| formula | system | functional | remark | binding energy E_b of the zinc 2p3/2 level with respect to the vacuum level of the surface without adsorbates (calibrated to one measured line) [eV] |
|---|---|---|---|---|
| unfunctionalized (101̄0) face of ZnO in the wurtzite structure | surface Zn atom (bonded to 3 O, and to F of the adsorbate; 1.0 Å below the adsorbate-free surface's top heavy atom; Zn-O 1.92 to 1.97 Å, Zn-adsorbate F 1.97 Å) beside the adsorbed product of the step WF5* → WF4* + F* (earlier: WF6 dissociates at its bond to F), at a coverage of 0.75/nm² | PBEsol ΔSCF on r²SCAN+rVV10 geometries | its lab check passed, but had no case like this; its calibration, in a metal, may not carry over; the product may have lower forms | 1026.78 |